First-principles data

At the PBE level, OsV$_3$B$_4$ [No. 25] shows a shear modulus of 169 GPa and a Young's modulus of 424 GPa.
At the r2SCAN level, ZrMnS$_2$ [No. 194] shows a shear modulus of 65 GPa and a Young's modulus of 162 GPa.
According to r2SCAN+rVV10, Ru$_2$LaAs$_2$ [No. 139] has a shear modulus of 59 GPa and a Young's modulus of 150 GPa.
At the r2SCAN level, Hf3Ir2Pt7 [P4/mmm] shows a shear modulus of 122.1 GPa and a Young's modulus of 317 GPa.
According to r2SCAN, MoP$_2$ [No. 36] has a shear modulus of 135 GPa and a Young's modulus of 325 GPa.
At the r2SCAN level, C2 Ru1 U2 [I4/mmm] shows a shear modulus of 46 GPa and a Young's modulus of 127 GPa.
According to r2SCAN, CsCl-type RuTi has a shear modulus of 118 GPa and a Young's modulus of 303 GPa.
According to r2SCAN+rVV10, CaGeN$_2$ [No. 122] has a shear modulus of 55 GPa and a Young's modulus of 145 GPa.
According to r2SCAN, Al$_3$AgNi$_2$Lu$_3$ [No. 189] (no spin) has a shear modulus of 35 GPa and a Young's modulus of 94 GPa.
At the r2SCAN+rVV10 level, URbO$_3$Cl [No. 11] shows a shear modulus of 19 GPa and a Young's modulus of 48 GPa.
According to r2SCAN, RhRuMnSb [No. 216] has a shear modulus of 55 GPa and a Young's modulus of 150 GPa.
At the r2SCAN level, Co$_3$Re$_3$W$_2$B$_4$ [No. 6] shows a shear modulus of 161.2 GPa and a Young's modulus of 421 GPa.
At the PBE level, Mg2In5Ga [P4/mmm] shows a shear modulus of 8 GPa and a Young's modulus of 23 GPa.
According to r2SCAN, AlScSi [No. 63] (no spin) has a shear modulus of 66 GPa and a Young's modulus of 159 GPa.
According to r2SCAN, NaBF$_4$ [No. 152] has a shear modulus of 15 GPa and a Young's modulus of 38 GPa.
At the r2SCAN level, ZrGdAs [No. 139] shows a shear modulus of 47 GPa and a Young's modulus of 119 GPa.
According to r2SCAN, normal spinel ZnLi$_2$Cl$_4$ has a shear modulus of 17.5 GPa and a Young's modulus of 45 GPa.
According to r2SCAN+rVV10, AuRb$_2$CsGe$_4$ [No. 59] has a shear modulus of 11.3 GPa and a Young's modulus of 28.8 GPa.
According to r2SCAN, VHfB$_4$ [No. 191] has a shear modulus of 247.4 GPa and a Young's modulus of 569 GPa.
According to PBE, L21 InTiCu$_2$ has a shear modulus of 46 GPa and a Young's modulus of 122 GPa.
At the r2SCAN level, CaNi2As2 [I4/mmm] shows a shear modulus of 46 GPa and a Young's modulus of 117 GPa.
According to r2SCAN, AlCr$_3$C [No. 221] has a shear modulus of 137.8 GPa and a Young's modulus of 321 GPa.
At the r2SCAN+rVV10 level, Al$_2$BiRbO$_6$ [No. 149] shows a shear modulus of 32.6 GPa and a Young's modulus of 84.1 GPa.
As measured, PtCo (phase not stated) has a Young's modulus of 196.13 GPa (tempered after quenching, partly ordered). According to r2SCAN, L10 PtCo [No. 123] has a shear modulus of 98 GPa and a Young's modulus of 258 GPa.
According to r2SCAN+rVV10, HgAgI$_3$ [No. 9] has a shear modulus of 6 GPa and a Young's modulus of 15 GPa.
At the PBE level, Pd$_2$Ta [No. 71] shows a shear modulus of 75.4 GPa and a Young's modulus of 202 GPa.
According to r2SCAN, Be$_2$TaTiB$_2$ [No. 194] has a shear modulus of 207.7 GPa and a Young's modulus of 472 GPa.
According to PBE, MnP-type IrSi has a shear modulus of 83.7 GPa and a Young's modulus of 222 GPa.
According to PBE, SrRu6AlAs3 [P-6m2] has a shear modulus of 72 GPa and a Young's modulus of 190 GPa.
At the PBE level, ReZrP [No. 62] shows a shear modulus of 105 GPa and a Young's modulus of 271 GPa.
At the r2SCAN level, In$_3$Ti$_2$ [No. 83] shows a shear modulus of 54 GPa and a Young's modulus of 137 GPa.
At the r2SCAN level, cobaltite (CoAsS) shows a shear modulus of 120 GPa and a Young's modulus of 282 GPa.